When ordered In₀.₅Al₀.₅P in P3m1, trigonal (at a pressure of 1 GPa) is calculated with PET-OMat-S+D3(BJ) (machine-learned potential) (remark: without LO-TO splitting), the maximum zone-center phonon frequency (no LO-TO splitting) is 426 1/cm.
When PtSeSO₈ in Cm, monoclinic (-1.6% (010) biaxial strain) is calculated with r2SCAN+D3(BJ) (remark: without LO-TO splitting), the maximum zone-center phonon frequency (no LO-TO splitting) is 1352 1/cm.
When Pb2SBr2 in R-3m is calculated with r2SCAN+rVV10 (remark: without LO-TO splitting), the maximum zone-center phonon frequency (no LO-TO splitting) is 218 1/cm.
We ran PBEsol on ScAgSeTe in R3̄m, rhombohedral (at a pressure of 1 GPa) (remark: without LO-TO splitting) and found that its maximum zone-center phonon frequency (no LO-TO splitting) is 228 1/cm.
When ordered Cd₀.₅Hg₀.₅Se in R3m, rhombohedral is calculated with PET-OMAD-S (machine-learned potential) (remark: without LO-TO splitting), the maximum zone-center phonon frequency (no LO-TO splitting) is 185 1/cm.
When ZrV₄W in F4̄3m, cubic is calculated with r2SCAN (remark: without LO-TO splitting), the maximum zone-center phonon frequency (no LO-TO splitting) is 337 1/cm.
We ran SevenNet-0 (machine-learned potential) on ZrIr₂Zn in P4/mmm, tetragonal (remark: without LO-TO splitting) and found that its maximum zone-center phonon frequency (no LO-TO splitting) is 185 1/cm.
When AgTlS in Pnma is calculated with PBEsol (remark: without LO-TO splitting), the maximum zone-center phonon frequency (no LO-TO splitting) is 277 1/cm.
We ran HSE06 on ordered Cd₀.₈Mg₀.₂Se₀.₈Te₀.₂ in Imm2, orthorhombic (remark: without LO-TO splitting) and found that its maximum zone-center phonon frequency (no LO-TO splitting) is 293 1/cm.
We ran r2SCAN on MoPdNi4 in F-43m (remark: without LO-TO splitting) and found that its maximum zone-center phonon frequency (no LO-TO splitting) is 440 1/cm.
When HfWAu₈ in Cmmm, orthorhombic is calculated with r2SCAN (remark: without LO-TO splitting), the maximum zone-center phonon frequency (no LO-TO splitting) is 165 1/cm.
We ran PET-OMat-S (machine-learned potential) on Co₂NiGe₃ in C2/m, monoclinic (remark: without LO-TO splitting) and found that its maximum zone-center phonon frequency (no LO-TO splitting) is 270 1/cm.